| Crystal | Symmetry | Theory | Result |
|---|---|---|---|
| Au2AgAl | Cmmm | LDA | D(E) averaged from about 0.2 eV below to about 0.2 eV above EF 0.264 states/eV per atom; average vF 10.50 10⁵ m/s |
| Mo2SnN | #160 | r2SCAN | D(E) averaged from about 0.2 eV below to about 0.2 eV above EF 0.698 states/eV per atom; average vF 3.271 10⁵ m/s; intraband plasma frequency ωp (isotropic average) 4.322 eV; in-plane Drude plasma frequency 4.426 eV; Drude plasma frequency for light polarized along c 4.108 eV; ⟨ρλ⟩ (orientational average) 11.14 10⁻¹⁶ Ω m² |
| NiPt2Pd | #123 | LDA | D(E) averaged from about 0.2 eV below to about 0.2 eV above EF 1.841 states/eV per atom; average vF 2.850 10⁵ m/s; highest spin magnetic moment among all atomic sites 0.002 μ_B |
| Pd3InC | #221 | PBEsol | D(E) averaged from about 0.2 eV below to about 0.2 eV above EF 0.374 states/eV per atom |
| HfPdGa2 | #123 | SCAN | D(E) averaged from about 0.2 eV below to about 0.2 eV above EF 0.392 states/eV per atom; average vF 7.074 10⁵ m/s |
| ScPd4ZnGa2 | P4/mmm | LDA | D(E) averaged from about 0.2 eV below to about 0.2 eV above EF 0.505 states/eV per atom |
| Hf4CuZn | P4/mmm | HSE06 | D(E) averaged from about 0.2 eV below to about 0.2 eV above EF 0.428 states/eV per atom; arithmetic mean of the Voigt and Reuss shear moduli 70.26 GPa; polycrystalline Young's modulus (Hill) 175.2 GPa; elastic stiffness constant C11 209.8 GPa; elastic stiffness constant C12 50.41 GPa; elastic stiffness constant C13 88.57 GPa |
| HfCu3S4 | #215 | vdW-DF2 | D(E) averaged from about 0.2 eV below to about 0.2 eV above EF 1.150 states/eV per atom; arithmetic mean of the Voigt and Reuss shear moduli 14.11 GPa; polycrystalline Young's modulus (Hill) 35.83 GPa; elastic stiffness constant C11 58.06 GPa; elastic stiffness constant C12 9.87 GPa; elastic stiffness constant C44 9.71 GPa |